Calculated properties

r2SCAN run on ThSe₂ in P2₁/m, no. 11 (remark: without LO-TO splitting) finished: highest-frequency Γ mode without LO–TO splitting = 215 cm-1
r2SCAN run on RbNaO in P4/nmm, no. 129 (remark: without LO-TO splitting) finished: highest-frequency Γ mode without LO–TO splitting = 308 cm-1
r2SCAN+rVV10 run on Li₄HgP₂ in R3̄m, no. 166 (remark: without LO-TO splitting) finished: highest-frequency Γ mode without LO–TO splitting = 412 cm-1
r2SCAN+rVV10 run on Hg2I3Br in Cm (remark: without LO-TO splitting) finished: highest-frequency Γ mode without LO–TO splitting = 219 cm-1
r2SCAN run on olivine-type NaLuGeO₄ (remark: without LO-TO splitting) finished: highest-frequency Γ mode without LO–TO splitting = 845 cm-1
r2SCAN run on NaPF₆ in R3̄m, no. 166 (remark: without LO-TO splitting) finished: highest-frequency Γ mode without LO–TO splitting = 815 cm-1
r2SCAN run on SrBr₂O₄ in Fddd, no. 70 (remark: without LO-TO splitting) finished: highest-frequency Γ mode without LO–TO splitting = 716 cm-1
r2SCAN run on Ba₂CaF₆ in I4/mmm, no. 139 (remark: without LO-TO splitting) finished: highest-frequency Γ mode without LO–TO splitting = 370 cm-1
r2SCAN run on Li8Zr5S14 in C2/m (remark: without LO-TO splitting) finished: highest-frequency Γ mode without LO–TO splitting = 422 cm-1
r2SCAN+rVV10 run on KNaAl₂Se₄ in I422, no. 97 (remark: without LO-TO splitting) finished: highest-frequency Γ mode without LO–TO splitting = 411 cm-1
HSE06 run on FrLaO₂ in R3m, no. 160 (remark: without LO-TO splitting) finished: highest-frequency Γ mode without LO–TO splitting = 414 cm-1
HSE06 run on BeCN₂ in I4̄m2, no. 119 (remark: without LO-TO splitting) finished: highest-frequency Γ mode without LO–TO splitting = 2170 cm-1